DFT results

Task: estimate the GGA-PBE result for KReO3 (Pm-3m).
Answer: G-modulus 117 GPa and elastic modulus (E) 296 GPa

Task: estimate the r2SCAN+rVV10 result for RbMn2TaS4 (Cm).
Answer: formation energy per atom -1.02 eV atom⁻¹

Task: estimate the r2SCAN+U result for Li3Co2VO6 (C2).
Answer: magnetic moment per atom 0.00 Bohr magnetons per atom

Q: What does HSE give for ThSeO₃F₂ (P1̄)?
A: The calculated direct band gap is 5.98 eV.

Task: estimate the r²SCAN result for titanium nickel silicide (TiNi₉Si₂) (P4/mmm).
Answer: mean atomic volume 10.7 Å3/atom

Q: What does r²SCAN give for CuMn2Cr2Se6 (R-3)?
A: The mean atomic volume is 19.7 Å3/atom.

Q: What does HSE give for CaSnF6 (Fm-3m)?
A: The mean atomic volume is 18.8 Å3/atom.

Task: estimate the r²SCAN result for KRb₃As₂O₅ (Cm).
Answer: formation energy per atom -1.70 eV atom⁻¹